DFT-PBEsol gives a neutral Cl vacancy (site 2 of 2) in rhombohedral LaNa$_{2}$KCl$_{6}$ [R3] (supercell of 30 atoms) a total spin moment per cell of 1 μB and a maximum site-projected spin moment of 0.190 μB.
DFT-r2SCAN predicts that monoclinic SnZrSr$_{2}$O$_{6}$ [P2$_{1}$/c] has a V/N of 13.6 Å³/atom.
r2SCAN+D3(BJ) predicts that a Ti substitutional on Zr in trigonal RuZrI$_{6}$ [P31m] (site fraction 1/6) has a substitutional energy of 1.05 eV.
DFT-r2SCAN gives a neutral Cr vacancy in orthorhombic CrWB [Immm] (supercell of 30 atoms) a mean outward NN displacement Δr around the defect of -0.063 Å and a maximum displacement of a host atom from its unrelaxed position of 0.087 Å.
DFT-PBEsol predicts that a (10$\bar{1}$0)-oriented film of Au$_{5}$Ta (approximately 13 Å in thickness, {11-20}-oriented in the parent hexagonal frame, palladium in place of the outermost gold) has a mean nearest-neighbour distance of 2.692 Å, a thickness t measured between outermost atomic centres of 10.98 Å and a nearest-neighbour distance from a substitution site to the rest of the slab of 2.616 Å.
DFT (LDA) predicts that monoclinic LuO$_{2}$ [C2/m] (remark: doubtful) has a conduction-band effective mass of 1.88 m₀.
LAK gives neutral Sr on the Pb site in cubic Pb$_{6}$YSr [Fm$\bar{3}$m] (relative to the pure elements, supercell of 32 atoms) (remark: doubtful: it includes the strain energy of another functional's geometry) a defect formation energy of -0.25 eV.
DFT (LDA) predicts that monoclinic LiH$_{3}$SO [C2/m] (remark: doubtful: it includes the strain energy of another functional's geometry) has a ΔH$_{mix}$ relative to LiH$_{3}$O$_{2}$ (C2/m) and LiH$_{3}$S$_{2}$ (C2/m) of 73.49 meV/atom.